AsLaNi (space group I4_1md) / HSE / frequency of the lowest Γ-point optical mode (negative values denote imaginary frequencies): 72.39 1/cm
PtS (platinum(II) sulfide) (space group P4_2/m), (001)-plane biaxial strain: +0.75% / GGA-PBEsol / frequency of the lowest Γ-point optical mode (negative values denote imaginary frequencies): 69.24 1/cm
Cd2SSe (space group P-4m2) / PET-MAD-S 1.6 (machine-learned potential) / frequency of the lowest Γ-point optical mode (negative values denote imaginary frequencies): 38.90 1/cm
GeH6K2 (space group Fm-3m) / MACE-MPA-0 (machine-learned potential) / frequency of the lowest Γ-point optical mode (negative values denote imaginary frequencies): 85.54 1/cm
Br5Cs2IZr (space group I4mm), (100)-plane biaxial strain: -0.8% / r²SCAN / frequency of the lowest Γ-point optical mode (negative values denote imaginary frequencies): 23.08 1/cm / average ε∞: 3.355 / orientationally averaged refractive index in the long-wavelength limit: 1.832
Al2GaSb3 (space group Immm) / GGA-PBEsol / frequency of the lowest Γ-point optical mode (negative values denote imaginary frequencies): 41.57 1/cm
Ta2N (ditantalum nitride) (space group P6_3/mmc) / r²SCAN / frequency of the lowest Γ-point optical mode (negative values denote imaginary frequencies): 34.05 1/cm
Cd2HgTe3 (space group Pmn2_1) / r²SCAN / frequency of the lowest Γ-point optical mode (negative values denote imaginary frequencies): 18.57 1/cm / directionally averaged lattice thermal conductivity κL at room temperature: 1.269 W/m-K / direction-averaged lattice contribution to the thermal conductivity at room temperature with every element isotopically pure: 1.274 W/m-K
BrCaNSr (space group P-3m1) / DFT-LDA / frequency of the lowest Γ-point optical mode (negative values denote imaginary frequencies): 56.58 1/cm
Al3As3GaP (space group Cm), with the lattice vectors of GaAl3PSb3 / GGA-PBEsol / frequency of the lowest Γ-point optical mode (negative values denote imaginary frequencies): 76.32 1/cm
AgV3 (space group Pm-3n) / GGA-PBEsol / frequency of the lowest Γ-point optical mode (negative values denote imaginary frequencies): 94.10 1/cm
CrMoV2 (space group F-43m) / r²SCAN / frequency of the lowest Γ-point optical mode (negative values denote imaginary frequencies): 249.0 1/cm
NiTeZn (space group P4/nmm) / GGA-PBEsol / frequency of the lowest Γ-point optical mode (negative values denote imaginary frequencies): 12.70 1/cm
AgCsMgS2 (space group Cmme), (010)-plane biaxial strain: +3% / r²SCAN / frequency of the lowest Γ-point optical mode (negative values denote imaginary frequencies): 28.55 1/cm
Ti2N (dititanium nitride) (space group R-3m), with the lattice vectors of Mo2N / HSE / frequency of the lowest Γ-point optical mode (negative values denote imaginary frequencies): 183.0 1/cm
CoNiTa4 (space group I422), uniaxial [001] strain of +1.5% / GGA-PBEsol / frequency of the lowest Γ-point optical mode (negative values denote imaginary frequencies): 69.59 1/cm